DFT results

## Zn3MoO5 (P3)
r2SCAN meta-GGA results
mean atomic volume: 11.8 Å³/atom

## monoclinic RuCu2Te3 (Pm)
r2SCAN+rVV10 results
mean atomic volume: 20.4 Å³/atom

## monoclinic lutetium tellurate (P2/c), non-spin-polarized
r2SCAN meta-GGA results
mean atomic volume: 12.1 Å³/atom

## orthorhombic AlGe2N3 (Pca21)
r2SCAN meta-GGA results
mean atomic volume: 12.6 Å³/atom